DFT results

gas-phase dissociative ionization e⁻ + GaCl3(thf) → GaCl2(thf) + Cl⁺ + 2 e⁻, thf: tetrahydrofuran by ωB97M-V//ωB97X-D3(BJ) (remark: not checked against measurements) -> thermochemical threshold energy at 0 K 17.48 eV
gas-phase ion-pair formation e⁻ + CuCp → Cu⁺ + Cp⁻ + e⁻ by CCSD(T)//ωB97X-D3(BJ) (remark: not checked against measurements) -> thermochemical threshold energy at 0 K 8.56 eV
gas-phase ionizing electron–Sn(O2CH)2 collision yielding Sn(O2CH) + O2CH⁺ + 2e (fragment ion rearranged) by r2SCAN-D4//ωB97X-D3(BJ) (remark: not checked against measurements) -> thermochemical threshold energy at 0 K 11.81 eV
the gas-phase dissociative ionization e⁻ + Ti(iPr)(OMe)3 → Ti(iPr)(OMe)2 + OCH3⁺ (rearranged) + 2 e⁻ by r2SCAN-D4//ωB97X-D3(BJ) (remark: not checked against measurements) -> thermochemical threshold energy at 0 K 11.93 eV
gas-phase dissociative ionization e⁻ + SiMe2(OEt)2 → SiMe2(OEt)⁺ + OEt + 2 e⁻ by PBE0-D3(BJ)//ωB97X-D3(BJ) (remark: not checked against measurements; a structure keeps a stray imaginary mode) -> thermochemical threshold energy at 0 K 10.79 eV
gas-phase electron-impact dissociative ionization CH2FCHF + e⁻ → F⁺ + CH2FCH + 2e⁻, parent molecule: 1,2-difluoroethyl radical by PBE0-D3(BJ)//ωB97X-D3(BJ) (remark: not checked against measurements; a ground state's spin is unsure) -> thermochemical threshold energy at 0 K 22.60 eV
the gas-phase ion-pair formation e⁻ + WCl5(PMe3) → WCl5⁻ + PMe3⁺ + e⁻ by B2GP-PLYP-D3(BJ)//ωB97X-D3(BJ) (remark: not checked against measurements) -> thermochemical threshold energy at 0 K 6.15 eV
gas-phase ion-pair formation e⁻ + InMe(OH) → In(OH)⁺ + CH3⁻ + e⁻ by r2SCAN-D4//ωB97X-D3(BJ) (remark: not checked against measurements) -> thermochemical threshold energy at 0 K 9.72 eV
dissociative ionization of gas-phase ReI4 by electron impact to give ReI3⁺ + I + 2e⁻ by B2GP-PLYP-D3(BJ)//ωB97X-D3(BJ) (remark: not checked against measurements) -> thermochemical threshold energy at 0 K 9.93 eV
gas-phase dissociative electron attachment e⁻ + MoCl4(OMe) → MoCl4 + OCH3⁻ by PBE0-D3(BJ)//ωB97X-D3(BJ) (remark: not checked against measurements) -> thermochemical threshold energy at 0 K 0.74 eV
gas-phase dissociative ionization e⁻ + BMe2(OEt) → BMe2 + OEt⁺ (rearranged) + 2 e⁻ by PBE0-D3(BJ)//ωB97X-D3(BJ) (remark: not checked against measurements) -> thermochemical threshold energy at 0 K 11.97 eV
gas-phase dissociative electron attachment e⁻ + Cu(OMe)2 → Cu(OMe)⁻ + OCH3 by ωB97M-V//ωB97X-D3(BJ) (remark: not checked against measurements; the double hybrid and the other functionals disagree) -> thermochemical threshold energy at 0 K 1.46 eV
the gas-phase ion-pair formation e⁻ + NiF(dmamp) → NiF⁻ + dmamp⁺ (rearranged) + e⁻, dmamp: 1-dimethylamino-2-methyl-2-propoxo by PBE0-D3(BJ)//ωB97X-D3(BJ) (remark: not checked against measurements; a ground state's spin is unsure) -> thermochemical threshold energy at 0 K 7.87 eV
gas-phase dissociative electron attachment e⁻ + Ru(cod)(CO)2 → Ru(CO)2⁻ + cod, cod: 1,5-cyclooctadiene by r2SCAN-D4//ωB97X-D3(BJ) (remark: not checked against measurements) -> thermochemical threshold energy at 0 K 1.39 eV
the gas-phase dissociative electron attachment e⁻ + SiEtF → SiF + C2H5⁻ by r2SCAN-D4//ωB97X-D3(BJ) (remark: not checked against measurements) -> thermochemical threshold energy at 0 K 3.21 eV
electron-attachment-induced fragmentation of vapor-phase RhH(CO)2 into Rh(CO)2⁻ and neutral H by PBE0-D3(BJ)//ωB97X-D3(BJ) (remark: not checked against measurements) -> thermochemical threshold energy at 0 K 0.77 eV